| Crystal | Space group | experiment | Theory | Result |
|---|---|---|---|---|
| CrMnCsSe$_2$ | Cccm | - | r²SCAN | theoretical density 4.97 g/cm3; energy relative to the most stable decomposition products 31 meV/atom; cohesive energy E$_c$ 3.50 eV per atom |
| CoFe$_4$B$_2$P | I4/mcm | - | r²SCAN | theoretical density 7.35 g/cm3; energy relative to the most stable decomposition products 59 meV/atom; cohesive energy E$_c$ 5.16 eV per atom; density of states at the Fermi level 0.79 per eV per atom |
| Mg2PtO4 | Cmmm | - | r²SCAN | theoretical density 6.60 g/cm3; energy relative to the most stable decomposition products 17 meV/atom; cohesive energy E$_c$ 4.92 eV per atom |
| RuTiP | Pnma | - | r2SCAN+rVV10 | theoretical density 7.32 g/cm3; energy relative to the most stable decomposition products -79 meV/atom; cohesive energy E$_c$ 6.18 eV per atom; density of states at the Fermi level 0.72 per eV per atom |
| lithium iron arsenide | I$\bar{4}$m2 | - | r²SCAN | theoretical density 4.61 g/cm3; cohesive energy E$_c$ 3.33 eV per atom |
| LaCo2GeC | Cmcm | - | r²SCAN | theoretical density 7.68 g/cm3; cohesive energy E$_c$ 5.29 eV per atom |
| V$_2$Ta$_4$N$_3$ | C2/m | - | r²SCAN | theoretical density 12.89 g/cm3; energy relative to the most stable decomposition products 30 meV/atom; cohesive energy E$_c$ 7.19 eV per atom; density of states at the Fermi level 0.32 per eV per atom |
| Be$_5$Ni$_2$Co$_2$Ti$_3$ | C2/m | - | PBEsol | theoretical density 5.51 g/cm3; density of states at the Fermi level 1.04 per eV per atom |
| V$_2$CaN$_2$ | R$\bar{3}$m | - | r²SCAN | theoretical density 4.81 g/cm3; energy relative to the most stable decomposition products 211 meV/atom; cohesive energy E$_c$ 5.21 eV per atom; density of states at the Fermi level 0.25 per eV per atom |
| La2NiZn5 | P21/m | - | PBE | theoretical density 7.03 g/cm3; energy relative to the most stable decomposition products 24 meV/atom; cohesive energy E$_c$ 2.70 eV per atom; density of states at the Fermi level 0.46 per eV per atom |
| CoNiAc$_2$O$_6$ | P4/mmm | - | r²SCAN | theoretical density 9.38 g/cm3; energy relative to the most stable decomposition products 22 meV/atom; cohesive energy E$_c$ 5.85 eV per atom; density of states at the Fermi level 0.24 per eV per atom |
| post-perovskite manganic oxide | Cmcm | Mn2O3 (Ia-3): cohesive energy = 2267.9 kJ/mol (enthalpy of atomisation at 298 K); Mn2O3 (phase not stated): density = 4.9 g/cm³ | r²SCAN | theoretical density 5.61 g/cm3; energy relative to the most stable decomposition products 89 meV/atom; cohesive energy E$_c$ 4.98 eV per atom |
| RbSrBi | P4/nmm | - | r²SCAN | theoretical density 4.32 g/cm3; cohesive energy E$_c$ 2.47 eV per atom |
| MgLa$_2$O$_4$ | P4$_2$/ncm | - | r²SCAN | theoretical density 6.30 g/cm3; energy relative to the most stable decomposition products 33 meV/atom; cohesive energy E$_c$ 6.44 eV per atom |
| Mn$_3$Rb$_4$Cl$_{12}$ | Im$\bar{3}$m | - | r2SCAN+U | theoretical density 3.04 g/cm3; energy relative to the most stable decomposition products 1 meV/atom; density of states at the Fermi level 0.11 per eV per atom |
| Cr$_2$MnO$_2$F$_4$ | P4$_2$/mnm | - | r2SCAN+U+rVV10 | theoretical density 4.42 g/cm3 |